First-principles data

compound; case; method; remark; QCC C_Q for In-115 [MHz]; asymmetry η_Q of the quadrupole coupling tensor
low-density a-InGaZnO4 (ρ = 5.53 g/cm³); "In atom (bonded to 6 O; 2.64 Å from the defect) at interstitial H (charge +1; as a hydroxyl; nearest metals In at 2.6 Å, In at 2.6 Å, Zn at 2.8 Å, Ga at 3.0 Å and Ga at 3.0 Å)"; r²SCAN; "such values missed their lab check, which had only other elements; a learned potential made the glass; the sign means little, as η is near 1"; 188; 0.96